Calculated properties

outward diffusion of O at the Ti(0001) surface, 1.9 O atoms/nm², from its most stable site up to 2.15 Å deep to that on the surface / rev-vdW-DF2 + harmonic transition-state theory (remark: this method missed its lab check; magnetic, but relaxed without spin) / log10 of the rate constant in s⁻¹ (200 °C): 3.8 / log10 of the rate constant in s⁻¹ (300 °C): 5.4 / log10 of the rate constant in s⁻¹ (400 °C): 6.6
outward diffusion of fluorine at the Si/Ti-terminated C54-TiSi2(131) surface, axes a < b < c, the most weakly bound atom of an adsorbed layer of 9.5 F atoms/nm² (7 per cell), with the others left on the surface, from its most stable site up to 2.15 Å deep to that on the surface / BEEF-vdW + harmonic transition-state theory on rescaled rev-vdW-DF2 geometries and vibrations (remark: not checked against measurements; metastable, as a structure with a displaced host atom lies over 1 eV lower; rough, as the saddle is mainly a motion of other atoms; the saddle leads to a state with another adatom moved) / log10 of the rate constant in s⁻¹ (200 °C): 12.5 / log10 of the rate constant in s⁻¹ (300 °C): 12.6 / log10 of the rate constant in s⁻¹ (400 °C): 12.6
near-surface diffusion of atomic S into the Ta(110) slab, 1.6 S atoms/nm², from its most stable site on the surface to that up to 2.15 Å deep / RPBE + harmonic transition-state theory on rescaled rev-vdW-DF2 geometries and vibrations (remark: not checked against measurements; the saddle leads to a state with a displaced host atom) / log10 of the rate constant in s⁻¹ (200 °C): -23.9 / log10 of the rate constant in s⁻¹ (300 °C): -17.6 / log10 of the rate constant in s⁻¹ (400 °C): -13.2
amorphous-phase La2Si2O7, reaction La-O + H2 → La-H + H-O of one molecule with one La-O bond, at one 2.43 Å bond picked as typical, with the attacked La bonded to 8 O, and the leaving O to 1 Si and 2 La at angles of 108° and 157° to the bond / transition-state theory on r2SCAN+rVV10 (remark: not checked against measurements; a learned potential made the glass; other bonds change too; the search is unsure in glasses with a metal; includes the molecule's move from another atom, where it may react more easily; rough, as the saddle's unstable mode wasn't resolved; the attacked bond doesn't fully break; no tunnelling or back reaction) / log10 of the rate constant in s⁻¹ (once the molecule is beside the bond, 400 °C): 0.8 / log10 of the rate constant in s⁻¹ (once the molecule is beside the bond, 900 °C): 5.5
sp²-bonded amorphous BN, reaction B-N + H2S → B-SH + H-N of one molecule with one B-N bond, at one 1.48 Å bond picked for a low transition state and for a low product, with the attacked B bonded to 3 N, and the leaving N to 3 B at angles of 102° and 143° to the bond / transition-state theory on r2SCAN+rVV10 (remark: not checked against measurements; the glass is a bond-switching model; may be several orders of magnitude too high; the highest of 2 saddles; no tunnelling or back reaction) / log10 of the rate constant in s⁻¹ (once the molecule is beside the bond, 25 °C): 1.0 / log10 of the rate per bond in s⁻¹ (in equilibrium with the gas at 1 bar, 25 °C): 0.9
F-doped silicon oxide (SiOF) with 7 at.% F (amorphous Si36F8O68 model), reaction Si-F + H2S → Si-SH + HF of one molecule with one Si-F bond, at one 1.58 Å bond picked as typical, with the attacked Si bonded to F at 1.58, O at 1.60, O at 1.60 and O at 1.62 Å, and the leaving F to 1 Si / transition-state theory on r2SCAN+rVV10 (remark: not checked against measurements; the glass is a bond-switching model; may be several orders of magnitude too high; no tunnelling or back reaction) / log10 of the rate constant in s⁻¹ (once the molecule is beside the bond, 25 °C): -24.7 / log10 of the rate per bond in s⁻¹ (in equilibrium with the gas at 1 bar, 25 °C): -24.8
amorphous HfSiO4, reaction Hf-O + H2S → Hf-SH + H-O of one molecule with one Hf-O bond, at one 2 Å bond picked for a low transition state, with the attacked Hf bonded to 6 O, and the leaving O to 1 Si and 1 Hf at an angle of 164° to the bond / transition-state theory on r2SCAN+rVV10 (remark: not checked against measurements; a learned potential made the glass; other bonds change too; may be several orders of magnitude too high; the search is unsure in glasses with a metal; the attacked bond doesn't fully break; a higher saddle may lie on the way; no tunnelling or back reaction) / log10 of the rate constant in s⁻¹ (once the molecule is beside the bond, 25 °C): 1.9 / log10 of the rate per bond in s⁻¹ (in equilibrium with the gas at 1 bar, 25 °C): 1.9
a-C:H with 36 at.% H (modeled as C96H54), reaction C=C + NH3 → C(NH2)-CH of one molecule with one C=C bond, at one 1.34 Å bond picked as typical, with the attacked C bonded to 1 H and 2 C, and the double bond's other C to 3 C at angles of 117° and 126° to the bond / transition-state theory on r2SCAN+rVV10 (remark: not checked against measurements; the glass is a bond-switching model; may be several orders of magnitude too high; no tunnelling or back reaction) / log10 of the rate constant in s⁻¹ (once the molecule is beside the bond, 25 °C): -30.2 / log10 of the rate per bond in s⁻¹ (in equilibrium with the gas at 1 bar, 25 °C): -49.9
outward hopping of O at the Sc termination of ScSi(010), axes c < a < b, the most weakly bound atom of an adsorbed layer of 5.2 O atoms/nm² (3 per cell), with the others left on the surface, from its most stable site 2.15 to 4.3 Å deep to that up to 2.15 Å deep / r2SCAN+rVV10 + harmonic transition-state theory on rescaled rev-vdW-DF2 geometries and vibrations (remark: not checked against measurements; metastable, as a structure with a displaced host atom lies lower; rough, as the saddle is mainly a motion of other atoms; the saddle leads to a state with a displaced host atom) / log10 of the rate constant in s⁻¹ (200 °C): 4.3 / log10 of the rate constant in s⁻¹ (300 °C): 5.8 / log10 of the rate constant in s⁻¹ (400 °C): 6.9
bulkward diffusion of O at Co(0001) (ferromagnetic), the most weakly bound atom of an adsorbed layer of 4.2 O atoms/nm² (2 per cell), with the others left on the surface, from its most stable site up to 2.15 Å deep to that 2.15 to 4.3 Å deep / RPBE + harmonic transition-state theory on rescaled rev-vdW-DF2 geometries and vibrations (remark: not checked against measurements; a lower route may have been missed) / log10 of the rate constant in s⁻¹ (200 °C): -1.9 / log10 of the rate constant in s⁻¹ (300 °C): 0.7 / log10 of the rate constant in s⁻¹ (400 °C): 2.5
PSG with a 1:8 P:Si atomic ratio (modeled as Si32P4O74), reaction Si-O + H2S → Si-SH + H-O of one molecule with one Si-O bond, at one 1.63 Å bond picked for a low product, with the attacked Si bonded to 4 O, and the leaving O to 2 Si at an angle of 137° to the bond / transition-state theory on r2SCAN+rVV10 (remark: not checked against measurements; the glass is a bond-switching model; may be several orders of magnitude too high; no tunnelling or back reaction) / log10 of the rate constant in s⁻¹ (once the molecule is beside the bond, 25 °C): -42.8 / log10 of the rate per bond in s⁻¹ (in equilibrium with the gas at 1 bar, 25 °C): -42.9
F out-diffusion at the Si/Ti-terminated Ti5Si3(0001) surface, the most weakly bound atom of an adsorbed layer of 10.4 F atoms/nm² (5 per cell), with the others left on the surface, from its most stable site 2.15 to 4.3 Å deep to that up to 2.15 Å deep / r2SCAN+rVV10 + harmonic transition-state theory on rescaled rev-vdW-DF2 geometries and vibrations (remark: not checked against measurements; the slab may have a lower magnetic state) / log10 of the rate constant in s⁻¹ (200 °C): 0.8 / log10 of the rate constant in s⁻¹ (300 °C): 2.9 / log10 of the rate constant in s⁻¹ (400 °C): 4.3
inward diffusive transport of carbon at the stepped (211)-oriented Rh surface, 1.4 C atoms/nm², from its most stable site on the surface to that up to 2.15 Å deep / BEEF-vdW + harmonic transition-state theory on rescaled rev-vdW-DF2 geometries and vibrations (remark: the same calculation in rev-vdW-DF2 missed its lab check) / log10 of the rate constant in s⁻¹ (200 °C): -1.9 / log10 of the rate constant in s⁻¹ (300 °C): 0.7 / log10 of the rate constant in s⁻¹ (400 °C): 2.5
O diffusing outward at the Ru(10-11) surface, the most weakly bound atom of an adsorbed layer of 4.5 O atoms/nm² (3 per cell), with the others left on the surface, from its most stable site up to 2.15 Å deep to that on the surface / r2SCAN+rVV10 + harmonic transition-state theory on rescaled rev-vdW-DF2 geometries and vibrations (remark: not checked against measurements) / log10 of the rate constant in s⁻¹ (200 °C): 9.1 / log10 of the rate constant in s⁻¹ (300 °C): 9.8 / log10 of the rate constant in s⁻¹ (400 °C): 10.3
amorphous-phase MgAl2O4, reaction Al-O + HF → Al-F + H-O of one molecule with one Al-O bond, at one 1.76 Å bond picked for a low transition state, with the attacked Al bonded to 4 O, and the leaving O to 2 Al and 1 Mg at angles of 109° and 151° to the bond / transition-state theory on r2SCAN+rVV10 (remark: not checked against measurements; a learned potential made the glass; other bonds change too; the search is unsure in glasses with a metal; includes the molecule's move from another atom, where it may react more easily; rough, as the saddle's unstable mode wasn't resolved; the attacked bond doesn't fully break; a higher saddle may lie on the way; no tunnelling or back reaction) / log10 of the rate constant in s⁻¹ (once the molecule is beside the bond, 400 °C): 11.7 / log10 of the rate constant in s⁻¹ (once the molecule is beside the bond, 900 °C): 12.1
amorphous-phase Ta3N5, reaction Ta-N + H2 → Ta-H + H-N of one molecule with one Ta-N bond, at one 2.15 Å bond picked as typical, with the attacked Ta bonded to 6 N, and the leaving N to 4 Ta at angles of 77°, 103° and 163° to the bond / transition-state theory on r2SCAN+rVV10 (remark: not checked against measurements; a learned potential made the glass; other bonds change too; may be several orders of magnitude too high; the search is unsure in glasses with a metal; the attacked bond doesn't fully break; no tunnelling or back reaction) / log10 of the rate constant in s⁻¹ (once the molecule is beside the bond, 25 °C): 11.0 / log10 of the rate per bond in s⁻¹ (in equilibrium with the gas at 1 bar, 25 °C): -25.5
outward diffusion of F at the Al-terminated θ-CuAl2(001) surface, 1.4 F atoms/nm², from its most stable site 2.15 to 5 Å deep to that up to 2.15 Å deep / rev-vdW-DF2 + harmonic transition-state theory (remark: not checked against measurements) / log10 of the rate constant in s⁻¹ (200 °C): 5.8 / log10 of the rate constant in s⁻¹ (300 °C): 7.0 / log10 of the rate constant in s⁻¹ (400 °C): 7.8
amorphous-phase LaAlO3, reaction La-O + H2 → La-H + H-O of one molecule with one La-O bond, at one 2.4 Å bond picked for a low transition state, with the attacked La bonded to 7 O, and the leaving O to 1 Al and 2 La at angles of 102° and 125° to the bond / transition-state theory on r2SCAN+rVV10 (remark: not checked against measurements; a learned potential made the glass; may be several orders of magnitude too high; the search is unsure in glasses with a metal; rough, as the saddle's unstable mode wasn't resolved; no tunnelling or back reaction) / log10 of the rate constant in s⁻¹ (once the molecule is beside the bond, 25 °C): 11.3 / log10 of the rate per bond in s⁻¹ (in equilibrium with the gas at 1 bar, 25 °C): -1.5
C out-diffusion at the Al/Ru-terminated RuAl(110) surface, 1.3 C atoms/nm², from its most stable site 2.15 to 4.3 Å deep to that up to 2.15 Å deep / r2SCAN+rVV10 + harmonic transition-state theory on rescaled rev-vdW-DF2 geometries and vibrations (remark: not checked against measurements; the slab may have a lower magnetic state) / log10 of the rate constant in s⁻¹ (200 °C): -1.8 / log10 of the rate constant in s⁻¹ (300 °C): 0.9 / log10 of the rate constant in s⁻¹ (400 °C): 2.7
amorphous silicon oxycarbide with 9% C and no H (modelled as Si42C10O64), reaction Si-C + HBr → Si-Br + H-C of one molecule with one Si-C bond, at one 1.89 Å bond picked as typical, with the attacked Si bonded to 2 O and 2 C, and the leaving C to 4 Si at angles of 82°, 112° and 120° to the bond / transition-state theory on r2SCAN+rVV10 (remark: not checked against measurements; the glass is a bond-switching model; may be several orders of magnitude too high; no tunnelling or back reaction) / log10 of the rate constant in s⁻¹ (once the molecule is beside the bond, 25 °C): -44.4 / log10 of the rate per bond in s⁻¹ (in equilibrium with the gas at 1 bar, 25 °C): -44.7
N diffusing outward at the Cu(100) surface, the most weakly bound atom of an adsorbed layer of 5.1 N atoms/nm² (3 per cell), with the others left on the surface, from its most stable site up to 2.15 Å deep to that on the surface / RPBE + harmonic transition-state theory on rescaled rev-vdW-DF2 geometries and vibrations (remark: not checked against measurements) / log10 of the rate constant in s⁻¹ (200 °C): 8.0 / log10 of the rate constant in s⁻¹ (300 °C): 8.9 / log10 of the rate constant in s⁻¹ (400 °C): 9.5
inward hopping of H at the Si termination of ZrSi2(021), axes c < a < b, the most weakly bound atom of an adsorbed layer of 9.8 H atoms/nm² (6 per cell), with the others left on the surface, from its most stable site on the surface to that up to 2.58 Å deep, no tunneling / BEEF-vdW + harmonic transition-state theory on rescaled rev-vdW-DF2 geometries and vibrations (remark: not checked against measurements) / log10 of the rate constant in s⁻¹ (200 °C): 0.0 / log10 of the rate constant in s⁻¹ (300 °C): 2.3 / log10 of the rate constant in s⁻¹ (400 °C): 3.9
bulkward diffusion of F at ε-TaN(10-11) (N termination), the most weakly bound atom of an adsorbed layer of 4.8 F atoms/nm² (4 per cell), with the others left on the surface, from its most stable site on the surface to that up to 2.15 Å deep / r2SCAN+rVV10 + harmonic transition-state theory on rescaled rev-vdW-DF2 geometries and vibrations (remark: not checked against measurements; the saddle leads to a state with a displaced host atom) / log10 of the rate constant in s⁻¹ (200 °C): -37.0 / log10 of the rate constant in s⁻¹ (300 °C): -28.2 / log10 of the rate constant in s⁻¹ (400 °C): -22.1
penetration of atomic fluorine into the silicon-terminated (112) surface of tetragonal-phase MoSi2, the most weakly bound atom of an adsorbed layer of 4.8 F atoms/nm² (4 per cell), with the others left on the surface, from its most stable site on the surface to that up to 2.15 Å deep / r2SCAN+rVV10 + harmonic transition-state theory on rescaled rev-vdW-DF2 geometries and vibrations (remark: not checked against measurements; the highest saddle may be that of a move along the surface; the saddle leads to a state with a displaced host atom) / log10 of the rate constant in s⁻¹ (200 °C): -41.2 / log10 of the rate constant in s⁻¹ (300 °C): -31.8 / log10 of the rate constant in s⁻¹ (400 °C): -25.2